Formula; Theory; Remark; Enthalpy of mixing ΔH_mix with respect to pure Fm3̄m nickel and Fm3̄m iron [meV/atom]
tetrataenite (FeNi); PBEsol; doubtful: the cell and its end members may not have kept one structure; -85.29